Sc7HfO4N4 in Cmmm | r2SCAN meta-GGA | magnetic moment per atom: 0.00 μ_B/atom